Calculations on CoPtNi₂Ge₂ [P4mm, #99] with DFT (LDA) yield a density of states N(E) averaged over approximately EF ± 0.4 eV of 0.831 states/eV per atom.

Calculations on Hf₃NbO [R3̄m, #166] with OFR2 yield a density of states N(E) averaged over approximately EF ± 0.4 eV of 0.642 states/eV per atom.